DFT results

Q: What does r2SCAN give for MgCd2Zn3Te6 (space group Pmm2)?
A: The unit-cell parameter a is 4.452 Å, the cell length b is 4.456 Å and the c-axis lattice parameter is 19.09 Å.

Q: What does PBEsol give for a neutral As vacancy in ZnMnAsO (space group P4/nmm) (32-atom cell)?
A: The density of states within about 0.4 eV of the Fermi energy is 0.339 states/eV per atom, the near-EF spin polarization is -19.19 % and the highest spin moment of any atom is 3.881 Bohr magnetons.

Task: estimate the HSEsol result for Ta6NbCo6(10-11) (space group No. 166) (12.6 Å thick film).
Answer: density of states within about 0.2 eV of the Fermi energy 0.711 states/eV per atom

Q: What does optB88-vdW give for copper on the gold site (Cu_Au) (11-fold site) in Au2Zn3Sn2 (space group No. 194) (1/12 substitution)?
A: The density of states within about 0.4 eV of the Fermi energy is 0.323 states/eV per atom.

Q: What does PBEsol give for ScZn2Ga (space group P4/mmm)?
A: The B0 is 89 GPa.

Q: What does PET-MAD-S 1.6 (machine-learned potential) give for a neutral gallium vacancy (V_Ga) (site 1 of 4) in ordered MgGa4.5Al0.5 (space group No. 123) (vs. pure elements, 24 atoms/cell)?
A: The defect formation energy is -0.16 eV.

Task: estimate the SCAN+rVV10 result for MgIrGe (space group No. 129).
Answer: density of states within about 0.2 eV of the Fermi energy 0.399 states/eV per atom

Q: What does PET-OMat-S (machine-learned potential) give for ordered MgS0.8Se0.2 (space group No. 139) (remark: without LO-TO splitting)?
A: The highest optical phonon frequency at Γ is 343 cm⁻¹.

Q: What does HSE06 give for neutral interstitial oxygen (O_i) in Ti6IrGe2 (space group No. 189) (periodic cell with 27 atoms)?
A: The density of states within about 0.4 eV of the Fermi energy is 0.620 states/eV per atom.

Task: estimate the PET-OMat-S (machine-learned potential) result for copper on the gallium site (Cu_Ga) in zinc-blende GaN (space group No. 216) (1/16 substitution).
Answer: substitutional energy 3.96 eV

Task: estimate the r2SCAN result for the (110) surface of Mg3AuZn2 (space group P4/mmm) (9.3 Å film) (remark: doubtful: the cells may differ in a second way, such as a distortion that only some of them made, so their differences needn't come from the stated change).
Answer: workfunction 3.97 eV

Task: estimate the r²SCAN+D3(BJ) result for a freestanding sheet of ordered InTe0.5Se0.5 (space group No. 164) (2L).
Answer: cleavage energy 0.25 J m⁻²